According to GGA-PBEsol, Hg4TeSO8 [P2] has a hole effective mass (harmonic mean over directions) of 0.561 m₀.

According to HISS, an isolated sheet of CuSO4 [P21/m] (3 layers thick) (remark: not the ground state) has a hole effective mass (harmonic mean over directions) of 2.210 m₀ and a largest atomic spin magnetic moment of 0.791 μ_B.